{"formula": "Al adatom on Al/Ni-terminated D513 Ni2Al3(11-20)", "case": "ideal cut", "xc": "RPBE + transition-state theory with r²SCAN vibrations", "remark": "the same calculation in r2SCAN missed its lab check on pure metals' adatoms; its lowest form is Al on Ni's site plus Ni adatom; this ideal face wouldn't be stable in equilibrium", "log10 D_defect (cm²/s) at 300 °C, ⊥ [001]": -10.6}
{"formula": "Si adatom on the terminating Si layer of C49-structured TiSi2(021)", "case": "ideal cut", "xc": "RPBE + transition-state theory with r²SCAN vibrations", "remark": "the same calculation in r2SCAN missed its lab check on pure metals' adatoms; a lower path may exist; another, rearranged cut of this plane is lower; this ideal face wouldn't be stable in equilibrium", "log10 D_defect (cm²/s) at 300 °C, ⊥ [100]": -10.1}
{"formula": "yttrium silicide YSi", "sg": "Cmcm", "case": "Y_Si-V_Si pair", "xc": "r²SCAN + transition-state theory with r²SCAN vibrations", "remark": "this method missed its lab check on diffusion in compounds; a lower path may exist; uses lower magnetic states in which it wasn't relaxed", "log₁₀ of the defect's own diffusivity parallel to b (cm²/s, not multiplied by defect concentration) at 300 °C": -35.4}
{"formula": "the Rh adatom on Rh/Si-terminated MnP-type RhSi(010)", "case": "ideal cut", "xc": "r²SCAN + transition-state theory with r²SCAN vibrations", "remark": "this method missed its lab check on pure metals' adatoms", "decimal logarithm of the defect diffusivity in cm²/s for surface migration along [100] at 300 °C": -12.1, "log₁₀ δD (surface mass transport, cm³/s, 100 °C, along [100], stoichiometric)": -30.4, "log₁₀ δD (surface mass transport, cm³/s, 300 °C, along [100], stoichiometric)": -23.4, "log₁₀ δD (surface mass transport, cm³/s, 400 °C, along [100], stoichiometric)": -21.4}
{"formula": "Al3Lu intermetallic", "sg": "Pm-3m", "case": "Al_Lu-V_Lu pair", "xc": "r²SCAN + transition-state theory with r²SCAN vibrations", "remark": "this method missed its lab check on diffusion in compounds; a lower path may exist", "log10 Dd (Dd in cm²/s, diffusivity of the defect itself, T = 300 °C)": -32.1}
{"formula": "the Al adatom on Al/Cu-terminated D513 Cu2Al3(11-20)", "case": "ideal cut", "xc": "PBEsol + transition-state theory with r²SCAN vibrations", "remark": "the same calculation in r2SCAN missed its lab check on pure metals' adatoms; this ideal face wouldn't be stable in equilibrium", "decimal logarithm of the defect diffusivity in cm²/s for surface migration along [001] at 300 °C": -5.4}
{"formula": "the Al adatom on Al-terminated Os2Al3-type Ru2Al3(001)", "case": "ideal cut, lowest-energy termination", "xc": "RPBE + transition-state theory with r²SCAN vibrations", "remark": "the same calculation in r2SCAN missed its lab check on pure metals' adatoms; uses lower magnetic states in which it wasn't relaxed", "log10[D_defect (cm²/s)] at T = 300 °C": -4.8, "base-10 logarithm of the surface mass-transport coefficient δD in cm³ s⁻¹ at 100 °C, stoichiometric material": -35.7, "base-10 logarithm of the surface mass-transport coefficient δD in cm³ s⁻¹ at 300 °C, stoichiometric material": -26.5, "base-10 logarithm of the surface mass-transport coefficient δD in cm³ s⁻¹ at 400 °C, stoichiometric material": -23.9}
{"formula": "Al2Ti intermetallic", "sg": "Cmmm", "case": "point defect v_Al, with the a axis shorter than b", "xc": "RPBE + transition-state theory with r²SCAN vibrations", "remark": "the same calculation in r2SCAN missed its lab check on diffusion in compounds", "log₁₀ of the defect's own diffusivity parallel to a (cm²/s, not multiplied by defect concentration) at 300 °C": -10.5}
{"formula": "nickel silicide Ni3Si", "sg": "Pm-3m", "case": "Si_Ni-V_Ni pair", "xc": "r²SCAN + transition-state theory with r²SCAN vibrations", "remark": "this method missed its lab check on diffusion in compounds; uses lower magnetic states in which it wasn't relaxed", "log10 Dd (Dd in cm²/s, diffusivity of the defect itself, T = 300 °C)": -12.1}
{"formula": "niobium silicide NbSi2", "sg": "P6222", "case": "V_Nb–V_Si complex", "xc": "RPBE + transition-state theory with r²SCAN vibrations", "remark": "the same calculation in r2SCAN missed its lab check on diffusion in compounds; a lower path may exist", "base-10 logarithm of the point-defect diffusivity (cm²/s) at 300 °C for migration within the basal plane": -22.3}
{"formula": "the Au vacancy on Al-terminated P21/m AuAl(001)", "case": "ideal cut, lowest-energy termination, cell with β = 92°", "xc": "r²SCAN + transition-state theory with r²SCAN vibrations", "remark": "this method missed its lab check on pure metals' adatoms; its lowest form is Au vacancy plus Al on Au's site plus Au on Al's site; a lower path may exist; may depend on the cell's size; this ideal face wouldn't be stable in equilibrium", "decimal logarithm of the defect diffusivity in cm²/s for surface migration along [010] at 300 °C": -12.2}
{"formula": "the Ni adatom on Si-terminated fluorite NiSi2(311)", "case": "ideal cut, lowest-energy termination", "xc": "PBEsol + transition-state theory with r²SCAN vibrations", "remark": "the same calculation in r2SCAN missed its lab check on pure metals' adatoms; its lowest form is Ni on Si's site plus Si adatom; a lower path may exist; a lower form of the defect may exist; this ideal face wouldn't be stable in equilibrium", "decimal logarithm of the defect diffusivity in cm²/s for surface migration along [0-11] at 300 °C": -8.4}
{"formula": "palladium silicide Pd2Si", "sg": "P-62m", "case": "point defect v_Pd", "xc": "RPBE + transition-state theory with r²SCAN vibrations", "remark": "the same calculation in r2SCAN missed its lab check on diffusion in compounds; the vibrations may not be converged with the k-points; the crystal distorts easily, so it may depend on the cell; may be far off, as the crystal is nearly unstable; an unusually small prefactor, for which the harmonic approximation is untested", "base-10 logarithm of the point-defect diffusivity (cm²/s) at 300 °C for migration within the basal plane": -12.2}
{"formula": "Al3Ni intermetallic", "sg": "Pnma", "case": "Al_Ni-V_Ni pair", "xc": "RPBE + transition-state theory with r²SCAN vibrations", "remark": "the same calculation in r2SCAN missed its lab check on diffusion in compounds; a lower path may exist", "log₁₀ of the defect's own diffusivity parallel to a (cm²/s, not multiplied by defect concentration) at 300 °C": -22.8}
{"formula": "LuSi", "sg": "Cmcm", "case": "Si vacancy", "xc": "PBEsol + transition-state theory with r²SCAN vibrations", "remark": "the same calculation in r2SCAN missed its lab check on diffusion in compounds", "log10 of the defect diffusion coefficient along the c axis in cm²/s at 300 °C": -8.7}
{"formula": "Re2Al", "sg": "I4/mmm", "case": "interstitial Al", "xc": "PBEsol + transition-state theory with r²SCAN vibrations", "remark": "the same calculation in r2SCAN missed its lab check on diffusion in compounds; a lower path may exist", "base-10 logarithm of the point-defect diffusivity (cm²/s) at 300 °C for migration within the basal plane": -4.6}
{"formula": "hafnium silicide HfSi2", "sg": "Cmcm", "case": "Si_Hf-V_Hf pair", "xc": "RPBE + transition-state theory with r²SCAN vibrations", "remark": "the same calculation in r2SCAN missed its lab check on diffusion in compounds; a lower path may exist", "log₁₀ of the defect's own diffusivity parallel to a (cm²/s, not multiplied by defect concentration) at 300 °C": -30.0}
{"formula": "tungsten silicide W5Si3", "sg": "I4/mcm", "case": "Si_W-V_W pair", "xc": "RPBE + transition-state theory with r²SCAN vibrations", "remark": "the same calculation in r2SCAN missed its lab check on diffusion in compounds; a lower path may exist", "base-10 logarithm of the point-defect diffusivity (cm²/s) at 300 °C for migration within the basal plane": -32.8}
{"formula": "Al self-adatom on fcc Al(210)", "case": "ideal cut", "xc": "PBEsol + transition-state theory with r²SCAN vibrations", "remark": "the same calculation in r2SCAN missed its lab check; this ideal face wouldn't be stable in equilibrium", "decimal logarithm of the defect diffusivity in cm²/s for surface migration along [001] at 300 °C": -6.9}
{"formula": "single Ta adatom on the Si-terminated (10-10) surface of C40-TaSi2", "case": "top atoms shifted to the lowest form found in the cut's own cell", "xc": "RPBE + transition-state theory with r²SCAN vibrations", "remark": "the same calculation in r2SCAN missed its lab check on pure metals' adatoms; its lowest form is Ta on Si's site plus Si adatom; a lower path may exist; may not be converged with the cell's size; this form of the face wouldn't be stable in equilibrium", "decimal logarithm of the defect diffusivity in cm²/s for surface migration along [010] at 300 °C": -13.5, "log₁₀ δD (surface mass transport, cm³/s, 100 °C, along [010], stoichiometric)": -48.7, "log₁₀ δD (surface mass transport, cm³/s, 300 °C, along [010], stoichiometric)": -34.7, "log₁₀ δD (surface mass transport, cm³/s, 400 °C, along [010], stoichiometric)": -30.9}
{"formula": "Al3Ir intermetallic", "sg": "P63/mmc", "case": "point defect Al_i", "xc": "r²SCAN + transition-state theory with r²SCAN vibrations", "remark": "this method missed its lab check on diffusion in compounds; may depend on the cell's size; may not be converged with the cell's size; uses lower magnetic states in which it wasn't relaxed; the crystal distorts easily, so it may depend on the cell; an unusually large prefactor, for which the harmonic approximation is untested", "log10 of the defect diffusion coefficient along the c axis in cm²/s at 300 °C": -12.7}
{"formula": "cobalt silicide CoSi2", "sg": "Fm-3m", "case": "Co_Si-V_Si pair", "xc": "PBEsol + transition-state theory with r²SCAN vibrations", "remark": "the same calculation in r2SCAN missed its lab check on diffusion in compounds; its lowest form is 2 × Si vacancy plus Co interstitial; the vibrations may not be converged with the k-points; a lower path may exist", "log10 Dd (Dd in cm²/s, diffusivity of the defect itself, T = 300 °C)": -19.5}
{"formula": "Ni vacancy on the Si-terminated (101) surface of MnP-type NiSi", "case": "top atoms shifted to the lowest form found in the cut's own cell", "xc": "PBEsol + transition-state theory with r²SCAN vibrations", "remark": "the same calculation in r2SCAN missed its lab check on pure metals' adatoms; a lower path may exist; may depend on the cell's size; this form of the face wouldn't be stable in equilibrium", "decimal logarithm of the defect diffusivity in cm²/s for surface migration along [010] at 300 °C": -16.6}
{"formula": "the Al adatom on Al/Y-terminated D019 Al3Y(10-10)", "case": "ideal cut, lowest-energy termination", "xc": "r²SCAN + transition-state theory with r²SCAN vibrations", "remark": "this method missed its lab check on pure metals' adatoms", "decimal logarithm of the defect diffusivity in cm²/s for surface migration along [001] at 300 °C": -14.4, "log₁₀ δD (surface mass transport, cm³/s, 100 °C, along [001], stoichiometric)": -30.9, "log₁₀ δD (surface mass transport, cm³/s, 300 °C, along [001], stoichiometric)": -23.5, "log₁₀ δD (surface mass transport, cm³/s, 400 °C, along [001], stoichiometric)": -21.5}
{"formula": "Al-site vacancy at the Al-terminated surface of the CsCl-type RuAl(100) slab", "case": "ideal cut, lowest-energy termination", "xc": "r²SCAN + transition-state theory with r²SCAN vibrations", "remark": "this method missed its lab check on pure metals' adatoms; uses lower magnetic states in which it wasn't relaxed", "log10[D_defect (cm²/s)] at T = 300 °C": -15.5, "base-10 logarithm of the surface mass-transport coefficient δD in cm³ s⁻¹ at 100 °C, stoichiometric material": -48.8, "base-10 logarithm of the surface mass-transport coefficient δD in cm³ s⁻¹ at 300 °C, stoichiometric material": -34.7, "base-10 logarithm of the surface mass-transport coefficient δD in cm³ s⁻¹ at 400 °C, stoichiometric material": -30.8}
{"formula": "Pt adatom on Pt2Si(101) (I4/mmm phase, Pt-terminated)", "case": "ideal cut, lowest-energy termination", "xc": "RPBE + transition-state theory with r²SCAN vibrations", "remark": "the same calculation in r2SCAN missed its lab check on pure metals' adatoms; this ideal face wouldn't be stable in equilibrium", "decimal logarithm of the defect diffusivity in cm²/s for surface migration along [010] at 300 °C": -6.6, "log₁₀ δD (surface mass transport, cm³/s, 100 °C, along [010], stoichiometric)": -31.0, "log₁₀ δD (surface mass transport, cm³/s, 300 °C, along [010], stoichiometric)": -23.5, "log₁₀ δD (surface mass transport, cm³/s, 400 °C, along [010], stoichiometric)": -21.5}
{"formula": "PtAl2 intermetallic", "sg": "Fm-3m", "case": "V_Pt–V_Al complex", "xc": "RPBE + transition-state theory with r²SCAN vibrations", "remark": "the same calculation in r2SCAN missed its lab check on diffusion in compounds", "log10 Dd (Dd in cm²/s, diffusivity of the defect itself, T = 300 °C)": -12.2}
{"formula": "Al vacancy on the Al/Rh-terminated (211) surface of CsCl-type RhAl", "case": "ideal cut", "xc": "RPBE + transition-state theory with r²SCAN vibrations", "remark": "the same calculation in r2SCAN missed its lab check on pure metals' adatoms; this ideal face wouldn't be stable in equilibrium", "log10 D_defect (cm²/s) at 300 °C, ⊥ [01-1]": -23.9, "log10 [δ_sD_s (cm³/s)] across [01-1], 100 °C, stoichiometric compound": -57.8, "log10 [δ_sD_s (cm³/s)] across [01-1], 300 °C, stoichiometric compound": -40.3, "log10 [δ_sD_s (cm³/s)] across [01-1], 400 °C, stoichiometric compound": -35.5}
{"formula": "tantalum silicide Ta2Si", "sg": "I4/mcm", "case": "point defect Si_i", "xc": "RPBE + transition-state theory with r²SCAN vibrations", "remark": "the same calculation in r2SCAN missed its lab check on diffusion in compounds", "log10 of the defect diffusion coefficient along the c axis in cm²/s at 300 °C": -10.0}
{"formula": "rhodium silicide Rh2Si", "sg": "Pnma", "case": "point defect v_Rh", "xc": "r²SCAN + transition-state theory with r²SCAN vibrations", "remark": "this method missed its lab check on diffusion in compounds", "log₁₀ of the defect's own diffusivity parallel to b (cm²/s, not multiplied by defect concentration) at 300 °C": -10.3}
{"formula": "NiAl intermetallic", "sg": "Pm-3m", "case": "Ni_Al-V_Al pair", "xc": "PBEsol + transition-state theory with r²SCAN vibrations", "remark": "the same calculation in r2SCAN missed its lab check on diffusion in compounds; its lowest form is Ni vacancy plus 2 × Ni on Al's site", "log10 Dd (Dd in cm²/s, diffusivity of the defect itself, T = 300 °C)": -20.0}
{"formula": "Si adatom on CrB-structured CaSi(010) with Ca termination", "case": "ideal cut, lowest-energy termination", "xc": "PBEsol + transition-state theory with r²SCAN vibrations", "remark": "the same calculation in r2SCAN missed its lab check on pure metals' adatoms", "decimal logarithm of the defect diffusivity in cm²/s for surface migration along [001] at 300 °C": -11.7, "log₁₀ δD (surface mass transport, cm³/s, 100 °C, along [001], stoichiometric)": -31.6, "log₁₀ δD (surface mass transport, cm³/s, 300 °C, along [001], stoichiometric)": -23.6, "log₁₀ δD (surface mass transport, cm³/s, 400 °C, along [001], stoichiometric)": -21.3}